Calculated properties

When vacancy-assisted W migration in cubic cobalt disilicide (CoSi2) (space group Fm-3m, cubic) (substitutional on the Co site, paired with V_Co) is calculated with DFT-r2SCAN (remark: not checked against measurements), the vacancy–solute binding energy, positive for attraction is 0.88 eV.

When vacancy-assisted Si migration in cubic nickel monoaluminide (NiAl) (space group Pm-3m, cubic) (substitutional on the Al site, paired with V_Al) is calculated with RPBE on r2SCAN geometries (remark: not checked against measurements), the vacancy–solute binding energy, positive for attraction is 0.10 eV.

We ran optB86b-vdW on r2SCAN geometries on vacancy-assisted Si migration in hexagonal tungsten monocarbide (WC) (space group P-6m2, hexagonal) (substitutional on the C site, paired with V_C) (remark: not checked against measurements) and found that its vacancy–solute binding energy, positive for attraction is 0.20 eV.

We ran PBEsol on r2SCAN geometries on Co migration by the vacancy mechanism in TiSi2 (space group Fddd) (on Ti's site, paired with a vacancy of Ti, axes a < b < c) (remark: not checked against measurements; a structure wasn't relaxed in its final electronic state) and found that its vacancy–solute binding energy, positive for attraction is 0.45 eV.